| Compound | System | Method | Remark | log10[k(250 °C)/s⁻¹] for the adsorbed precursor state reacting |
|---|---|---|---|---|
| SiOCH, modeled as methylated amorphous SiO2 with 2.8 Si-CH3 and 1.4 OH per nm² | reaction O-H* + SiH2(NEt2)2 → O-SiH(NEt2)2* + H2 (SiH2(NEt2)2 = bis(diethylamino)silane), 1.45 nm² supercell, gas pressure 10 Pa | transition-state theory on optB88-vdW//r2SCAN+rVV10 | r2SCAN+rVV10 missed its lab check on sticking probabilities; one patch of a glass that a learned potential made; the slab may have a lower form; with estimated vibrations | -2.5 |
| amorphous Si3N4 with 4.3 NH2 and 4.3 NH per nm² | reaction N-H* + Ru(tmm)(CO)3 → N-Ru(CO)3(tmm·H)* (Ru(tmm)(CO)3 = tricarbonyl(trimethylenemethane)ruthenium) at a full inhibitor layer of benzenethiol (bound by PhSH + NH2* → C6H5S* + NH3; 3.4 per nm²), 1.16 nm² cell, gas at 10 Pa | transition-state theory on optB88-vdW//r2SCAN+rVV10 | not checked against measurements; from a constrained structure, not a true saddle; its edge-sharing tetrahedra may be unusually reactive; one patch of a glass that a learned potential made; the slab has a lower form; with estimated vibrations | -24.1 |
| amorphous Al2O3 surface with an OH density of 7.2 nm⁻² | reaction Mo(CO)6 → Mo(CO)5* + CO at a full inhibitor layer of pivalic acid (bound by tBuCOOH + OH* → C5H9O2* + H2O; 3.6 per nm²), less one molecule per cell,, 1.11 nm² supercell, gas pressure 10 Pa | transition-state theory on ωB97M-V//r2SCAN+rVV10 | not checked against measurements; one patch of a glass that a learned potential made; the slab has a lower form; with estimated vibrations | -4.2 |
| bare Ru(0001) surface | reaction Hf(NMe2)4 → Hf(NMe2)3* + NMe2* (Hf(NMe2)4 = tetrakis(dimethylamido)hafnium) at a full inhibitor layer of 3-hexyne (bound by hexyne → C6H9* + ½ H2; 3.2 per nm²), less one molecule per cell,, 1.57 nm² supercell, gas pressure 10 Pa | transition-state theory on rev-vdW-DF2//r2SCAN+rVV10 | not checked against measurements; from a constrained structure, not a true saddle; with estimated vibrations | -11.5 |